Calculated properties

Compound, Symmetry, Case, Functional, Remark, Surface energy per unit area [J/m^2], experiment
intermetallic Rh2HfSn (112) surface, "I4/mmm, #139", -, r2SCAN, -, 1.42, -
calcite calcium carbonate (10-17) surface, -, -, r2SCAN, perhaps lowered by a distortion, 0.60, "CaCO3 (R-3c): surface energy 0.23 J/m² (single crystal, solid-vapour)"
Pb4PtIr3O14, Pmna, (011) surface, r2SCAN, -, 1.17, -
YSc2CdN (yttrium scandium cadmium nitride), "P4/mmm, #123", (001) face, r2SCAN, -, 1.31, -
ZrTa2C2 (zirconium tantalum carbide), "R-3m, #166", (01-18) face, r2SCAN, -, 2.60, -
Ba2HgSe2 (barium mercury selenide), "P4/nmm, #129", (001) face, r²SCAN+rVV10, -, 0.36, -
Zn6PtO8 (zinc platinum oxide), "C2/m, #12", (100) face, r2SCAN, -, 0.78, -
intermetallic Ti2Al3 (001) surface, "C2/m, #12", -, PBEsol, -, 1.34, -